Calculated properties

CCSD(T)//ωB97X-D3(BJ) gives the gas-phase dissociative electron attachment e⁻ + RuMe(CO) → Ru(CO) + CH3⁻ (remark: not checked against measurements; some of this molecule's thresholds have a large triples correction) a minimum energy thermochemically required for the reaction at 0 K of 2.33 eV.
RPBE//rev-vdW-DF2 gives the reaction AlH2(acac)* → AlH(acac)* + H* on Al/Ni-terminated NiAl(110) (acac: acetylacetonate) a barrier height from the adsorbed reactant to the transition state of 0.10 eV and an energy of the activated complex relative to the reactant in the gas phase of -0.95 eV.
RPBE//rev-vdW-DF2 gives HCOOH adsorbed on Mo(110) with an Br precoverage of 5.3 nm⁻² (in-plane cell area 1.12 nm²) (remark: the same calculation in rev-vdW-DF2 missed its lab check on clean surfaces; the layer rearranges into a higher form than its reference, and a lower one may exist) an E_ads (negative if bound) of 0.17 eV and an adsorption energy difference from the bare surface (positive if weaker) of 0.84 eV.
scalar-relativistic MP2 gives a single gas-phase pair of neutral Al and Bi atoms (different orbitals for different spins, lowest state found) (remark: unlike r2SCAN's) a twice the total spin projection (2S_z) at 0.5 Å of 0.00 and a twice the total spin projection (2S_z) at 2.2 Å of 0.00.
r²SCAN+rVV10 gives O_Se substitutional impurity in free-standing monolayer GeSe with a puckered honeycomb lattice (remark: an unsure charge correction; such values missed their lab check) a (0/2-) charge transition level above the VBM of 1.68 eV, a (0/2-) charge transition level below the CBM of -0.08 eV and a Fermi-level position of the 0/-2 charge-state transition, with the vacuum level as zero of -3.30 eV.
rev-vdW-DF2 on r²SCAN+rVV10 geometries predicts that the reaction Si-C + HF → Si-F + H-C of one molecule with one Si-C bond in amorphous SiBCN with 8 at.% H (Si28B24N54C8H10 model) (at one 1.77 Å bond picked for a low product, with the attacked Si bonded to 2 N and 1 C, and the leaving C to 1 B and 2 Si at angles of 110° and 117° to the bond) (remark: the same calculation in r2SCAN+rVV10 missed its lab check on reaction energies; the glass is a bond-switching model; other bonds change too; this glass's gap and easiest reactions may be those of defects; the molecule splits at another bond first; the attacked bond doesn't fully break) has an energy change on reaction, starting from the free gas and the gas-free glass (negative when favoured) of -3.35 eV.
HSE06 (partly with r²SCAN force constants) + T-matrix and Boltzmann transport predicts that the point defect F_As in cubic gallium monoarsenide (neutral, off-site F, vacancy–interstitial-like, defect concentration 1×10²⁰ cm⁻³, 300 K, RTA) (remark: the same calculation in r2SCAN missed its lab check) has a phonon frequency at 50% cumulative lattice thermal conductivity of 1.2 THz and a MFP at the 50% point of the phonon thermal conductivity accumulation function of 310 nm.
HSE06 on r²SCAN geometries gives an O atom (neighbours Zn at 1.97 Å (which has 4 O), Zn at 2.00 Å (5 O), Ga at 2.03 Å (5 O), In at 2.35 Å (4 O); 3.25 Å from the defect) at an O vacancy holding one H (charge 0; as H on metal; the missing O was bonded to 1 In, 1 Ga and 1 Zn; nearest metals Ga at 1.7 Å, In at 1.8 Å, Zn at 2.1 Å, Ga at 3.5 Å and Zn at 3.6 Å) in a-In–Ga–Zn–O with cation ratio In:Ga:Zn = 1:4:1 (remark: a learned potential made the glass; it may ionize in a larger cell; this form is never the stable one in HSE06) a s-like net spin within the atom's PAW radius of 0.008 electrons and a spin-up minus spin-down p occupancy of the atom's PAW sphere of 0.048 electrons.
r²SCAN+rVV10 predicts that tetragonal (P42/nmc) ZrO2 with Sm on 18.8% of the cation sites and compensating vacancies on 4.69% of the O sites (stress-free, one quasi-random Zr26Sm6O61 cell) (remark: not checked against measurements; the tetragonal cell is distorted, and is tetragonal only on average; the cell is held, and may deform if free; nearer to cubic than to tetragonal) has a mean electronic dielectric constant of 4.92.
CCSD(T)//ωB97X-D3(BJ) predicts that the gas-phase oxygen atom transfer (OAT) reaction of Pt(CH3)2 with N2O forming PtO(CH3)2 and N2 (remark: the same calculation in ωB97M-V missed its lab check on activation energies; its basis overbinds saddles with such heavy atoms, so the barrier is probably too low) has an enthalpic barrier at 298 K from infinitely separated reactants along the singlet reaction path of 88.1 kJ mol⁻¹.
scalar-relativistic r²SCAN gives a single gas-phase pair of neutral Si and Cs atoms (lowest-energy electronic solution found, classical scattering integral over the repulsive part of the pair potential, energy as ECM) (remark: not checked against measurements) a diffusion cross-section Q⁽¹⁾ at E = 100 eV of 4.70 Å², a diffusion cross-section Q⁽¹⁾ at E = 300 eV of 2.64 Å², a diffusion cross-section Q⁽¹⁾ at E = 1000 eV of 1.29 Å² and a diffusion cross-section Q⁽¹⁾ at E = 3000 eV of 0.609 Å².
ωB97M-V//ωB97X-D3(BJ) gives gaseous RuO(C2H5)Cp(CO) (remark: the singlet is spin-contaminated, so the true gap may be twice this) a relative energy of the singlet (triplet taken as zero) of 10.6 kJ mol⁻¹.
ωB97M-V//PBE0-D3(BJ) predicts that the gas-phase reaction PCl2(SH) → PCl2 + SH (remark: not checked against measurements) has an enthalpy of bond dissociation at 298 K of 262.1 kJ mol⁻¹, a ΔrG (298 K, 1 bar) of 219 kJ mol⁻¹, a ΔrG (500 K, 1 bar) of 190 kJ mol⁻¹ and a ΔrG (700 K, 1 bar) of 161 kJ mol⁻¹.
B2GP-PLYP-D3(BJ)//ωB97X-D3(BJ) predicts that the gas-phase dissociation SnF4(OMe2) → SnF3(OMe2) + F (remark: not checked against measurements) has a bond dissociation energy at 0 K of 4.73 eV.
scalar-relativistic CCSD(T) gives a single gas-phase pair of neutral Xe and Re atoms (lowest-energy state found, zero impact parameter, as a function of c.m. collision energy) (remark: not checked against measurements; lacks spin-orbit coupling, which matters here) a minimum interatomic separation R_min in a collision at 1 eV of 2.687 Å, a minimum interatomic separation R_min in a collision at 3 eV of 2.277 Å, a minimum interatomic separation R_min in a collision at 10 eV of 1.909 Å, a minimum interatomic separation R_min in a collision at 30 eV of 1.606 Å and a minimum interatomic separation R_min in a collision at 100 eV of 1.295 Å.
r²SCAN on r²SCAN+rVV10 geometries predicts that one N2 molecule in HfO2 with an amorphous structure (deepest energy well in a single cell, centered 1.79 Å from the closest atom of the undisturbed matrix, with a closest contact of 2.26 Å between N and O) (remark: not checked against measurements; a learned potential made the glass; bonds of the glass change; for the intact gas, which may also react with the glass) has an insertion energy (from the gas phase, negative when bound) of 2.25 eV.